DFT results

SnSiO4 (space group #160) by PBEsol+D3(BJ) (remark: doubtful) → directionally averaged hole effective mass (harmonic mean) 2.761 m_e
SrZnYTaO6 (space group F-43m) by SCAN+rVV10 → directionally averaged hole effective mass (harmonic mean) 0.688 m_e
BaScGeF (space group #129) by GGA-PBEsol (remark: doubtful) → directionally averaged hole effective mass (harmonic mean) 0.985 m_e
C6HBr2N3O6 (space group C2), at 1.5 GPa by rVV10 (remark: doubtful) → directionally averaged hole effective mass (harmonic mean) 2.332 m_e